Ag2AlGaS4 (silver aluminum gallium sulfide) (I-4) was studied in PBEsol+D3(BJ), where its energy of formation equals -0.69 eV per atom.

RuPbTeO6 (P312) (at 10 GPa) was studied in HSE06, where its lattice constant a equals 5.174 Å, its lattice constant c equals 5.067 Å, its density equals 7.518 g/cm³, its mean distance to the nearest neighbour equals 1.981 Å, its shortest distance from Pb to its first shell of neighbours equals 2.460 Å and its longest distance from Pb to its first shell of neighbours equals 2.460 Å.

V4FeCo5Al2 intermetallic (I4/mmm) was studied in AM05 (remark: doubtful: it includes the strain energy of another functional's geometry), where its energy of mixing from V2Fe3Al and V2Co3Al in the P4/mmm structure equals -3.088 meV/atom.

Within r²SCAN, TiPt2O6 (titanium platinum oxide) (P-31m) is found to have a calculated smallest direct gap of 1.164 eV.

Within r²SCAN, Y2ScAg3 intermetallic (P4/mmm) is found to have a resistivity from phonons at 300 K (in the basal plane) of 20.36 μΩ cm, a resistivity from phonons at 300 K (along c) of 22.90 μΩ cm, an electron-phonon coupling constant λ of 0.357 and an electrons' mean free path at 300 K of 6.263 nm.

Within PBEsol, Zn4Cd2SeS5 (P1) is found to have a volume of 21.4 Å³ per atom.

La2CuAgGe2 (lanthanum copper silver germanide) (P-6m2) was studied in MS-B86bl (remark: doubtful: it includes the strain energy of another functional's geometry), where its energy of formation equals -0.68 eV per atom.

Within HSE06, Hf2GaSb3 (hafnium gallium antimonide) (P-4m2) (at 1.5 GPa) is found to have a density of states within about 0.2 eV of the Fermi level of 0.283 states/eV per atom.

Within MACE-MPA-0 (machine-learned potential), Au2GeSb (R3m) is found to have a lowest optical phonon at the zone centre (negative if imaginary) of 46.61 cm⁻¹.

AgCuIn2Te4 (I-42m) (+2% biaxial strain in the (001) plane, other dimensions held) was studied in N12 (remark: without LO-TO splitting), where its top optical phonon equals 161 cm⁻¹.

GaNb2C MAX phase was studied in r2SCAN+rVV10, where its energy of formation equals -0.64 eV per atom.

Within HSEsol, ZrTiRu2N4 (Pmmm) is found to have a largest spin moment on one atom of 0.243 μB.